Computed values

According to HSEsol, HfZrTi2S8 (space group P2) (remark: doubtful: it includes the strain energy of another functional's geometry) has an energy relative to the composition-weighted average of ZrTiS₄ and HfTiS₄ in their P21212 forms of 0.163 meV per atom.